wurtzite aluminum nitride, Ti at the Al position neighboring Ge at the Al position, charge +1, spin 1/2, about Cs symmetry, nucleus: N with 3 Al at 1.87 to 1.90 Å and 1 Ti at 1.95 Å, 1.95 Å from the atom with the most spin, mean of 2 alike | r²SCAN on HSE06 geometries | quadrupole coupling eQVzz/h of ¹⁴N: -0.81 MHz | net spin on the atom (in its Voronoi cell): 0.000 electrons